{"compound": "trigonal Ca2SrO3", "space_group": "P-3m1, trigonal", "method": "LDA (VWN)", "electron effective mass [mₑ]": 0.54}
{"compound": "In2AlGa3P4As2", "space_group": "C2", "method": "optB88-vdW", "electron effective mass [mₑ]": 0.07}
{"compound": "rhombohedral ScHI2", "space_group": "R3m, rhombohedral", "method": "DFT (LDA)", "remark": "doubtful", "electron effective mass [mₑ]": 1.01}
{"compound": "rhombohedral NiBi2Sr2Te2O12", "space_group": "R-3, rhombohedral", "method": "DFT-r2SCAN", "electron effective mass [mₑ]": 1.72}
{"compound": "Te4Bi3AsCl4", "space_group": "Cm", "method": "rev-vdW-DF2", "electron effective mass [mₑ]": 0.27}
{"compound": "tetragonal Zr2La2O5Te2", "space_group": "I4/mmm, tetragonal", "method": "HISS", "electron effective mass [mₑ]": 0.74}
{"compound": "monoclinic Zn4Ba8N4SbAs2P", "space_group": "Cm, monoclinic", "method": "DFT-PBEsol", "electron effective mass [mₑ]": 0.55}
{"compound": "monoclinic VAgF6", "space_group": "C2/m, monoclinic", "method": "DFT-PBEsol", "remark": "doubtful", "electron effective mass [mₑ]": 2.97}
{"compound": "monoclinic CdSrSbBr", "space_group": "C2/m, monoclinic", "method": "DFT-PBEsol", "electron effective mass [mₑ]": 0.09}
{"compound": "orthorhombic PdCs2Te2", "space_group": "Immm, orthorhombic", "method": "r²SCAN+rVV10", "electron effective mass [mₑ]": 0.67}
{"compound": "orthorhombic MgFr2SeS", "space_group": "Ima2, orthorhombic", "method": "MS-PBEl", "electron effective mass [mₑ]": 0.26}
{"compound": "InGaSe2", "space_group": "Pmm2", "method": "r²SCAN+D3(BJ)", "electron effective mass [mₑ]": 0.13}
{"compound": "monoclinic AgCu2Fr3Sb2", "space_group": "C2/m, monoclinic", "method": "DFT-PBEsol", "electron effective mass [mₑ]": 0.31}
{"compound": "CsRb2Au3SbAs", "space_group": "R3m", "method": "DFT-r2SCAN", "remark": "doubtful", "electron effective mass [mₑ]": 0.37}
{"compound": "monoclinic ZrHf2S2Se4", "space_group": "C2/m, monoclinic", "system": "isolated sheet, 1 layer", "method": "vdW-DF-C09", "remark": "doubtful", "electron effective mass [mₑ]": 0.36}
{"compound": "rhombohedral CsICl6", "space_group": "R-3m, rhombohedral", "method": "r²SCAN+SOC", "electron effective mass [mₑ]": 1.13}